Simulation summary

Formula	Symmetry	Functional	Result
Hg6SSeTe4	P3m1, #156	r²SCAN	density 7.680 g/cm³; mean distance to the nearest neighbour 2.748 Å; lattice constant a 4.526 Å; lattice constant c 22.25 Å; mean distance from the Hg site to its 4 nearest neighbours 2.778 Å
Ba-Ca-Sr-Mg compound Ba5CaSr3Mg3	Cmm2, #35	r²SCAN	density 2.959 g/cm³; mean distance to the nearest neighbour 3.804 Å; lattice constant a 6.169 Å; lattice constant b 18.53 Å; lattice constant c 10.43 Å; mean distance from Ba to its 13 nearest neighbours 4.174 Å